Simulation summary

| Crystal | Symmetry | System | Theory | Remark | Surface energy σ [J/m²] |
|---|---|---|---|---|---|
| rhombohedral Pd₂NiAu(10-10) surface | #166 | 6.4 Å thick film | EAM (force field) | - | 1.5 |
| tetragonal YAlSi(110) surface | #109 | 4.3 Å thick film | SOGGA | doubtful: it includes the strain energy of another functional's geometry | 1.4 |
| Ti3Ru3Ni2Al2 | Amm2 | (010) surface, 4.1 Å film | HSEsol | doubtful: it includes the strain energy of another functional's geometry | 2.5 |
| orthorhombic Mg₂ScSn₃(010) surface | #65 | 14.3 Å thick film | r2SCAN+D3(BJ)-ATM | - | 0.6 |
| orthorhombic Hf₂IrSi₂(100) surface | #71 | 5.6 Å thick film | r2SCAN | - | 2.6 |
| rhombohedral Ba₂PI(11-20) surface | #166 | 4.7 Å thick film | vdW-DF-C09 | doubtful: it includes the strain energy of another functional's geometry | 0.6 |
| rhombohedral CaZnSbH(11-20) surface | #166 | 8.6 Å thick film | TM | doubtful: it includes the strain energy of another functional's geometry | 0.6 |
| monoclinic Cs₂Cd₂SPo₂(010) surface | #12 | 11.8 Å thick film | HSE06 | - | 0.3 |
| monoclinic Ti₂WCu₄Al(100) surface | #11 | 11.6 Å thick film | HSE06 | doubtful: it includes the strain energy of another functional's geometry | 2.2 |
| BeCdZnTe3 | P3m1 | (11-20) surface, 4.3 Å film | WC | doubtful: it includes the strain energy of another functional's geometry | 0.2 |
| monoclinic Ta₆WC₇(100) surface | #12 | 9.8 Å thick film | WC | doubtful: it includes the strain energy of another functional's geometry | 2.5 |
| Pt4Cu | R-3m | (10-11) surface, 4.7 Å film | PBEsol | doubtful: the cells may differ in a second way, such as a distortion that only some of them made, so their differences needn't come from the stated change | 2.1 |